Crystal & System & Method & Remark & Result \\
\hline
clean (110) surface of molybdenum & reaction PhNMe2 → C8H10N* + H* (by C-H scission; PhNMe2 = N,N-dimethylaniline), 1.12 nm² surface unit cell & r²SCAN+rVV10 & this method missed its lab check on barriers & reaction barrier from the adsorbed state 0.87 eV; transition-state energy relative to the separated reactants -2.71 eV \\
ferroelectric orthorhombic hafnium(IV) oxide & $\mathrm{H_{i}}$-$\mathrm{Va_{O}}$ associate, lowest-energy structure taken separately for each charge & DD-r²SCAN & not checked against measurements & relaxation volume of the defect with charge -3, electron chemical potential at the VBM 7.4 Å3; relaxation volume of the defect with charge -3, electron chemical potential at the CBM 2.0 Å3; strain derivative of the defect formation energy, dE_f/dε, for biaxial tension in the (001) plane, q = -3, E$_F$ at the VBM -38 meV/%; linear coefficient of E$_f$(ε) for uniaxial stress in the [100] direction, ε > 0 in tension, charge state -3, ε$_F$ at the VBM 66 meV/% \\